First-principles data

| formula | space group | theory | result | experiment |
|---|---|---|---|---|
| monoclinic MgPb$_2$SrCl$_8$ | P2/m | r2SCAN shifted to the HSE06 gap + SOC | refractive index at 589 nm (at 27° from c) 1.93; refractive index at 589 nm (at 27° from a) 1.95; refractive index at 589 nm (along b) 1.97 | - |
| monoclinic VKRbSeS$_2$ | C2/m | r2SCAN+rVV10 shifted to the HSE06 gap | refractive index at 589 nm (along b) 2.09; refractive index at 589 nm (at 18° from a) 2.38; refractive index at 589 nm (at 56° from c) 2.62 | - |
| orthorhombic OsMg$_2$H$_4$ | Cmcm | r2SCAN shifted to the HSE06 gap | refractive index at 589 nm (along a) 2.36; refractive index at 589 nm (along b) 2.54; refractive index at 589 nm (along c) 2.63 | - |
| orthorhombic BiLa$_2$F$_{11}$ | Ibam | r2SCAN shifted to the HSE06 gap | refractive index at 589 nm (along a) 1.59; refractive index at 589 nm (along b) 1.57; refractive index at 589 nm (along c) 1.52 | - |
| rhombohedral HgLa$_7$Br$_{12}$ | R$\bar{3}$ | r2SCAN+rVV10 shifted to the HSE06 gap | refractive index at 589 nm (across c) 1.77; refractive index at 589 nm (along c) 1.50 | - |
| orthorhombic Nb$_2$SrKO$_6$F | Immm | r2SCAN shifted to the HSE06 gap | refractive index at 589 nm (along a) 1.95; refractive index at 589 nm (along b) 1.96; refractive index at 589 nm (along c) 1.92 | - |
| triclinic MgBr$_6$ | P$\bar{1}$ | r2SCAN+rVV10 shifted to the HSE06 gap | refractive index at 589 nm (at 27° from b) 1.76; refractive index at 589 nm (at 29° from a) 1.77; refractive index at 589 nm (at 26° from c) 3.73 | - |
| orthorhombic I | Cmce | r2SCAN+rVV10 shifted to the HSE06 gap | refractive index at 589 nm (along a) 1.92; refractive index at 589 nm (along b) 5.36; refractive index at 589 nm (along c) 7.29 | refractive index = 3.34 (at 1800 nm) |
| Ba2BiBr | R-3m | r2SCAN+rVV10 shifted to the HSE06 gap | refractive index at 589 nm (across c) 2.99; refractive index at 589 nm (along c) 3.13 | - |
| trigonal MoCdLiF$_6$ | P$\bar{3}$1c | r2SCAN+U shifted to the HSE06 gap | refractive index at 589 nm (across c) 1.60; refractive index at 589 nm (along c) 1.58 | - |
| trigonal UCaCsBr$_6$ | P$\bar{3}$1c | r2SCAN+U shifted to the HSE06 gap | refractive index at 589 nm (across c) 1.72; refractive index at 589 nm (along c) 1.70 | - |
| monoclinic UScLi$_4$O$_6$ | C2 | r2SCAN+U shifted to the HSE06 gap | refractive index at 589 nm (nearly perpendicular to the ab plane) 1.89; refractive index at 589 nm (along b) 1.98; refractive index at 589 nm (at 6° from a) 2.00 | - |
| Li5RuO5 | C2/m | r2SCAN shifted to the HSE06 gap | refractive index at 589 nm (at 5° from a) 2.24; refractive index at 589 nm (nearly perpendicular to the ab plane) 2.29; refractive index at 589 nm (along b) 2.60 | - |
| orthorhombic Al$_2$SeO$_6$ | Pnnm | r2SCAN shifted to the HSE06 gap | refractive index at 589 nm (along a) 1.79; refractive index at 589 nm (along b) 1.88; refractive index at 589 nm (along c) 1.85 | - |
| Ag2Sc2US6 | C2/m | r2SCAN shifted to the HSE06 gap | refractive index at 589 nm (at 18° from c) 2.48; refractive index at 589 nm (at 16° from a) 2.64; refractive index at 589 nm (at 6° from b) 2.66 | - |
| NiTi3V2(PO4)6 | R3 | r2SCAN+U shifted to the HSE06 gap | refractive index at 589 nm (across c) 1.90; refractive index at 589 nm (along c) 0.67 | - |